Formula	Symmetry	Method	Remark	Result
NbS$_2$F$_2$	P$\bar{1}$	SG4	doubtful	electron effective mass 2.52 electron masses
NbRhCoGa	F$\bar{4}$3m	r2SCAN meta-GGA	-	calculated band gap 0.0 eV